Simulation summary

Compound  Case  Method  Remark  Result
sinoite (Si2N2O)  defect pair of interstitial H and antisite O on the N sublattice, -1 charge state, S = 1/2, symmetry close to C1  DD-PBE0 on HSE06 geometries  this charge is never the stable one  net spin on all the H atoms 0.08 electrons; net spin on all the N atoms 0.18 electrons; net spin on all the O atoms 0.22 electrons; net spin on all the Si atoms 0.51 electrons
low quartz (SiO2)  defect pair of interstitial H and Si-site Hf, 0 charge state, S = 1/2, symmetry close to C1  PBEsol on HSE06 geometries  this charge is never the stable one  net spin on all the H atoms 0.76 electrons; net spin on all the Hf atoms 0.01 electrons; net spin on all the O atoms 0.21 electrons; net spin on all the Si atoms 0.01 electrons